{"compound": "ordered Ge0.5625Si0.4375", "space_group": "P3m1", "system": "indium on the germanium site (site 6 of 9), sublattice concentration 1/27", "method": "optB88-vdW", "theoretical gap between the highest occupied and lowest unoccupied levels [eV]": 0.000}
{"compound": "Be2BO3F", "space_group": "R-3c", "system": "nitrogen on the oxygen site, sublattice concentration 1/18", "method": "DSH", "theoretical gap between the highest occupied and lowest unoccupied levels [eV]": 7.442, "M_tot per cell [μ_B]": 1, "largest local magnetic moment (spin contribution) [μ_B]": 0.507}